First-principles data

According to PET-OMAD-S (machine-learned potential), Ag2GaScS4 (I-4) has an average volume per atom of 22.1 Å^3/atom.
At the PBEsol level, SnGe2Te6 (C2/c) shows a lowest q = 0 optical phonon frequency ν_opt (minus sign if imaginary) of 22.10 cm⁻¹.